First-principles data

| compound | space group | system | theory | remark | result |
|---|---|---|---|---|---|
| the reaction AlH(Cp)* → AlH* + (Cp)* on Al-terminated Ni2Al3(10-11) | - | - | harmonic transition-state theory on RPBE//rev-vdW-DF2 | - | log10 of the forward rate coefficient in s⁻¹ at 200 °C 9.1; log10 of the forward rate coefficient in s⁻¹ at 300 °C 9.7; log10 of the forward rate coefficient in s⁻¹ at 400 °C 10.2; 300 °C reverse rate constant per site at unit coverages, log10(k/s⁻¹) 4.1 |
| amorphous indium gallium oxide with an atomic In:Ga ratio of 3:1 | - | Ga atom (bonded to 4 O; 2.45 Å from the defect) at interstitial H (charge +1; as a hydroxyl; nearest metals Ga at 2.5 Å, In at 2.5 Å, In at 2.6 Å, In at 2.6 Å and In at 3.1 Å) | r²SCAN | such values missed their lab check; a learned potential made the glass | ⁷¹Ga quadrupole coupling C_Q (eQV_zz/h) 22.3 MHz; EFG asymmetry parameter η 0.55 |
| amorphous 1:1:4 indium-gallium-zinc oxide | - | O atom (bonded to 1 In, 1 Ga and 2 Zn; 3.02 Å from the defect) at an O vacancy with one H 2.1 Å away (charge -1; as H on metal; the missing O was bonded to 1 Ga and 2 Zn; the metals nearest to the vacant site are Ga at 1.5 Å, Zn at 1.6 Å, Zn at 1.9 Å, Ga at 3.3 Å and Zn at 3.4 Å) | r²SCAN | such values missed their lab check; a learned potential made the glass; it may ionize in a larger cell; metals trap two of the electrons, and in HSE06 such forms are almost never as stable as charge +1 | ¹⁷O quadrupolar coupling constant C_Q -1.90 MHz; EFG asymmetry parameter η 0.67 |
| wurtzite GaN | P63mc | P on N's site next to interstitial F, net spin 1 μB at charge 0 and 0 μB at charge -1 | r²SCAN | one charge is never the lowest (negative U); such values missed their lab check | effective mode energy in charge state 0, one-dimensional 0/-1 configuration coordinate 31 meV; Franck–Condon energy E_FC in final charge state -1, from the ground-state geometry of initial charge state 0 0.80 eV; Huang–Rhys factor in charge state -1, starting from the geometry of charge state 0 19; effective mode energy in charge state -1, one-dimensional 0/-1 configuration coordinate 38 meV; free-to-bound emission linewidth at 0 K (electron capture in charge state 0) 0.49 eV |
| clean (111) surface of palladium | - | surface Pd atom (bonded to 9 Pd, and to Ga of the adsorbate; level with the adsorbate-free surface's top heavy atom; one of 3 alike) beside reacted GaEt3 (split into C2H5Ga (on Pd) and 2 × C2H5 (on Pd)), coverage = 0.95/nm2 | r2SCAN on r2SCAN+rVV10 geometries | other products may be lower | Pd Bader charge (ground state) -0.16 e; net Bader charge of the core-ionized palladium atom, core-hole charge included 0.06 e; initial-state ΔBE(Pd 3d5/2) range across like atoms (max − min) 0.13 eV |
| step Co(CH3N(CH3)CH2CHN(CH3)CH3)Cl2* → CoCl2* + CH3N(CH3)CH2CHN(CH3)CH3* on the Co/Si-terminated CoSi2(110) surface | - | - | RPBE//rev-vdW-DF2 | the barrier may be too low, as DFT didn't follow the whole path | activation energy from the adsorbed reactant 0.25 eV |
| the first transition state in the aqueous oxidation of the Si-P bond of SiH2(OH)-PH2 (a cluster model of phosphorus-doped silicon) by H2SO5 | - | 3 further explicit waters, etchant at 1 mol/L, its parts already together, multistep oxidation; at this point: P-O forms, O-O breaks and H transfer | ωB97M-V/SMD//B3LYP-D4 | - | Si–P(leaving group) Wiberg bond index 0.93; charge of the central Si in Knizia's intrinsic atomic orbital scheme 1.01 e; IAO partial charge of the leaving phosphorus atom -0.03 e |
| 4H-silicon carbide | P63mc, #186 | phosphorus on the silicon site complexed with germanium on the silicon site, 4H polytype, charge +1, Cs symmetry, atom: the defect's P, with 4 C as neighbours | r²SCAN | - | maximum eigenvalue of the atom's 3×3 on-site Hessian block (all other atoms frozen) 31.0 eV/Å²; on-site force constant along the intermediate principal axis (all other atoms fixed) 30.8 eV/Å²; minimum principal value of the onsite force-constant tensor Φ_ii (all other atoms clamped) 30.5 eV/Å² |
| h-boron nitride | P63/mmc, #194 | antisite nitrogen on the boron sublattice complexed with aluminum on the boron site, charge -1, S = 1/2, close to C1 site symmetry, experimental lattice parameters | r2SCAN on HSE06 geometries | this charge is never the stable one; a lower, rearranged state exists | total spin-up minus spin-down population of the Al atoms 0.25 electrons; total spin-up minus spin-down population of the B atoms 0.48 electrons; total spin-up minus spin-down population of the N atoms 0.27 electrons |
| ruthenium aluminide | Pm-3m, #221 | vacancy-mediated beryllium diffusion, on the Al sublattice, in a pair with one Al vacancy | PBEsol on r2SCAN geometries | the same calculation in r2SCAN missed its lab check; an upper bound; the vacancy wasn't relaxed in its final electronic state | diffusion activation energy at constant vacancy concentration 3.06 eV |
| SiH3SiH2SiH2 adsorbed on Si-terminated NiSi2(111) precovered with 1.7 PF3 per nm² | - | 1.15 nm² cell | r2SCAN+rVV10//rev-vdW-DF2 | the same calculation in rev-vdW-DF2 missed its lab check on clean surfaces; an adsorbed state may be short-lived | formation energy relative to SiH4(g) and H2(g) -0.87 eV |
| fluorinated α-Al2O3(0001), with 15.3 bridging F per nm², then modified (O replaced by 2 F: 4.4 per nm²) | - | recoil ejection of AlF from the surface, collective kick of the AlF unit (shared ligands in) along the surface normal, outward, 5 Al–F and 1 F–Al bonds to the surface, Al at −1.17 Å relative to the highest atom, 1.37 nm² cell, 0 K | r²SCAN | not checked against measurements | energy cost of removing a neutral AlF group with both fragment and surface held rigid 15.30 eV |